crystal  system  method  remark  adatom binding energy Eb, free-atom reference (positive = bound) [eV]
one Ir adatom on unpassivated Si(100) with buckled Si–Si dimers in a p(2×2) arrangement  surface reaction allowed  r2SCAN+rVV10  this method missed its lab check; an atom lies within the surface; it reacts with the surface, and a lower structure may well be missing  6.35
single Rh adatom on α-cristobalite SiO2(101) with 2.4 OSiMe3 and 2.4 OH per nm²  adsorbed without reacting with the surface  rev-vdW-DF2  the same calculation in r2SCAN+rVV10 missed its lab check; an atom lies within the surface; rests on an intact structure that is metastable against reacting with the surface  1.90